Calculated properties

Calculations on the reaction Ga(CH3)2* + H* → GaCH3* + CH4(g) (elimination from an adsorbed fragment; the group's CH3 leaves with the other site's H, and its Ga atom bonds to that site) at two bonded surface atoms (Si-Ga(CH3)2 and Si-H) on otherwise H-passivated Si(110) surface (periodic cell with a 1.25 nm² cross section) with HSE06-D3(BJ)//r²SCAN+rVV10 (remark: its k-points omit Γ, so the gap may be too wide) yield a position of the reacted slab's lowest empty electronic state relative to E_vac after release of any product gas of -2.68 eV.